Simulation summary

LDA on r2SCAN+rVV10 geometries gives a slab model of the tetragonal ZrO2 (101) surface (P42/nmc, free-standing, 5 cation layers) (hkl in the 3.6 × 3.6 × 5.2 Å cell setting, 3 H2O/45 Å² adsorbed on each face) (remark: the same calculation in r2SCAN+rVV10 missed its lab check) a specific surface energy (mean of both faces, relative to the crystal and free H2O at 0 K) of -0.18 J/m² and an average adsorption energy E_ads per H2O molecule, referenced to the clean slab (negative if favourable) of -1.509 eV.
r2SCAN on r2SCAN+rVV10 geometries predicts that a freestanding (001) film of orthorhombic TiO2 (brookite, space group Pbca) with a thickness of 3 cation layers (orientation given in the axes of a 9.2 × 5.4 × 5.1 Å cell, both faces clean) (remark: not checked against measurements; it may have no barrier to the lower form; only metastable) has a specific surface energy (mean of both faces) of 1.29 J/m² and an absolute vacuum-level difference between the two surfaces of 0.00 eV.
LDA on r2SCAN+rVV10 geometries predicts that a substrate-free ultrathin HfO2 film (polar orthorhombic Pmn21 parent phase, (110) orientation, 5 cation layers) (planes indexed in a 3.4 × 5.1 × 3.8 Å lattice, strained by +1.5% along both in-plane axes, bare surfaces) (remark: not checked against measurements) has a specific surface energy (mean of both faces, relative to the equally strained crystal) of 1.65 J/m², an energy relative to the unstrained bulk monoclinic (P21/c) phase of 628.0 meV per cation, a total energy of the uncleaved crystal at matching strain relative to that of undeformed monoclinic bulk (space group P21/c) of 133.4 meV per cation and an absolute vacuum-level difference between the two surfaces of 0.01 eV.
HSE06 on r2SCAN+rVV10 geometries predicts that a slab model of the orthorhombic Pbcn Hf0.5Zr0.5O2 (100) surface (free-standing, 6 cation layers) (indexed on a 4.9 × 5.7 × 5.2 Å cell, Hf and Zr in alternate planes, in-plane lattice relaxed, with areas as cut, bare) (remark: not checked against measurements) has a specific surface energy (mean of both faces) of 1.78 J/m², an E − E(bulk monoclinic P21/c) of 634.3 meV per cation, a polymorph energy of the bulk from which the slab was cut, measured from the monoclinic (P21/c) bulk of 84.1 meV per cation and an absolute vacuum-level difference between the two surfaces of 0.00 eV.
rev-vdW-DF2 gives a copper dialuminide(211) slab (I4/mcm, no. 140) (outer planes as cut: Cu/Al/Al/Al at depths of 0.0/0.2/0.5/0.7 Å, axes: 6.0 × 6.0 × 4.9 Å) (remark: not checked against measurements) a specific surface energy of 1.28 J/m².
r2SCAN+rVV10 gives an unsupported w-ZnO(11-20) film (P6_3mc, 10 cation layers) (exchange of one O for 2 F on both faces, 1 per face per 29 Å² cell) (remark: not checked against measurements) a specific surface energy (mean of both faces, relative to the crystal and free HF and H2O at 0 K) of 0.67 J/m², an energy relative to the bulk wurtzite (P63mc) phase and free HF and H2O at 0 K of 121.1 meV per cation, a ΔE_rxn per O exchanged for 2 F (clean-slab reference, HF consumed, H2O formed, negative if favored) of -1.240 eV, an absolute vacuum-level difference between the two surfaces of 0.02 eV and an ionisation potential shift relative to the clean slab (measured from the bulk valence band maximum, averaged over the two faces) of 0.30 eV.
LDA on rescaled PBEsol geometries gives the (3 2 -1)-oriented surface of moly disilicide (C11b structure, unreconstructed, vicinal to (110), lowest-energy edge termination in PBEsol at midway chemical potentials, whose least coordinated atom is Si with 5 neighbours, stoichiometric) (remark: not checked against measurements) a specific surface energy of 2.64 J/m².
LDA on r2SCAN+rVV10 geometries gives an unsupported w-GaN(11-20) film (P6_3mc, 11 cation layers) (bare surfaces) (remark: not checked against measurements) a specific surface energy (mean of both faces) of 2.04 J/m², an excess energy over wurtzite bulk (P63mc) of 331.2 meV per cation and an absolute vacuum-level difference between the two surfaces of 0.00 eV.